Calculated properties

crystal; case; functional; remark; activation barrier from the separately adsorbed reactants [eV]
the reaction Ir(EtCp)(chd)* + H* → Ir(chd)* + EtCpH* on Ir(211); EtCpH: 1-ethylcyclopentadiene, chd: 1,3-cyclohexadiene; RPBE//rev-vdW-DF2; "an adsorbate's ring lies on the surface, and has nearly left its metal; close to its periodic image, so may depend on the cell's size; a lower path, on which other bonds change too, may exist; a much lower path may exist; only an estimate, as no saddle converged"; 2.04
reaction Ru(chd)(CO)3* + O* → Ru(chd)(CO)2* + CO2* on Ru(10-15); chd: 1,3-cyclohexadiene; RPBE//rev-vdW-DF2; "the barrier may be far too high, as the path may not begin at the reactant's lowest pose; only an estimate, as no saddle converged"; 1.56
the reaction NH3* + I* → NH2* + HI* on Al/Cu-terminated η2-CuAl(001) (axes b < c < a); -; rev-vdW-DF2; "this method missed its lab check; a lower minimum lies just before the saddle"; 2.00
Ti(CH3)Cl3(ad) + H(ad) → Ti(CH3)Cl2(ad) + HCl(ad) on TiSi2(021) (C49 phase, Si termination, a < c < b); -; RPBE//rev-vdW-DF2; "an adsorbed state has a lower form, perhaps behind a barrier; only an estimate, as no saddle converged"; 1.55
conversion of adsorbed CCHCHO and adsorbed oxygen into adsorbed CCHCO and adsorbed OH on Pt(111); -; RPBE//rev-vdW-DF2; -; 1.29
reaction Mo(CH2CHCH2)Cp(CO)2* + O* → Mo(cyclo[CCHCHCHCH])(CH2CHCH2)(CO)2* + OH* on Mo(110) precovered with 9.1 O per nm²; 1.75 nm² of surface per periodic cell; optB88-vdW//rev-vdW-DF2; the same calculation in rev-vdW-DF2 missed its lab check on clean surfaces' barriers; 1.91
reaction Ti(N(CH3)2)2Cl2* + SiH3* → Ti(N(CH3)2)2Cl* + SiH3Cl* on Si/Ti-terminated Ti5Si3(0001); -; rev-vdW-DF2; "this method missed its lab check; the program warned about an electronic state; the barrier may be too low, as DFT didn't follow the whole path; the barrier may be far too high, as the path may not begin at the reactant's lowest pose"; 0.92
the reaction Hf(MeCp)(NH)* + H* → Hf(NH)* + MeCpH* on Hf/N-terminated HfN(100); MeCpH: 1-methylcyclopentadiene; r2SCAN+rVV10//rev-vdW-DF2; "the same calculation in rev-vdW-DF2 missed its lab check; the saddle is only one stage's, and another may be higher; a lower path, on which other bonds change too, may exist; DFT didn't follow the whole path"; 2.36